DFT results

At the scalar-relativistic CCSD(T) level, the Cl–V pair (neutral atoms, isolated) (b = 0 trajectory on the lowest electronic state found, as a function of relative translational energy) (remark: not checked against measurements) shows a distance of closest approach (at 30 eV) of 1.196 Å, a distance of closest approach (at 100 eV) of 0.922 Å, a distance of closest approach (at 300 eV) of 0.703 Å and a distance of closest approach (at 3000 eV) of 0.3079 Å.

According to scalar-relativistic Hartree-Fock, the As–Lu pair (neutral atoms, isolated) (b = 0 trajectory on the lowest electronic state found, as a function of relative translational energy) (remark: not checked against measurements) has a distance of closest approach (at 1 eV) of 2.054 Å, a distance of closest approach (at 3 eV) of 1.946 Å, a distance of closest approach (at 10 eV) of 1.707 Å, a distance of closest approach (at 30 eV) of 1.434 Å, a distance of closest approach (at 100 eV) of 1.141 Å and a distance of closest approach (at 300 eV) of 0.895 Å.